Mo_Si near the a-SiO$_2$/monolayer MoS$_2$ interface, interface 2, depth 3.1 Å into a-SiO$_2$, 4 oxygen neighbors / HSE06+D3(BJ) (remark: one site in one model; shallow levels aren't counted; includes a wider rearrangement of the stack) / stable charge q (E$_F$ at the ML MoS$_2$ VBM): 1 e / lowest-energy charge state when the Fermi level is at the conduction band edge of the MoS$_2$ monolayer: 0.00 e